Compound	Symmetry	System	Functional	Result
monoclinic Cd15RhO8Te8	C2, No. 5	-	r2SCAN	bulk modulus B 67 GPa
monoclinic Cd2ZnTe3	Cc, No. 9	-	derived from HSE06, and from the study of doping limits (r²SCAN+rVV10, against HSE06's band edges)	energy difference between the n-type and p-type doping limits 2.18 eV
orthorhombic Ca3Sn2O7	Cmc2_1, No. 36	(100) surface	r2SCAN	surface formation energy 0.96 J m-2
tetragonal Al2CS	P-4m2, No. 115	-	r2SCAN	net magnetization 0.00 μB per atom